First-principles data

## RhSi₂Y₂ [C2/m], neutral Rh vacancy, supercell size: 30 atoms
r²SCAN results
near-Fermi-level density of states (DOS, window half-width ≈ 0.4 eV): 0.587 states/eV per atom

## IrNb(101) slab [P4/mmm], film thickness 6.9 Å
rVV10 results
remark: doubtful: the cells may differ in a second way, such as a distortion that only some of them made, so their differences needn't come from the stated change
near-Fermi-level density of states (DOS, window half-width ≈ 0.2 eV): 1.063 states/eV per atom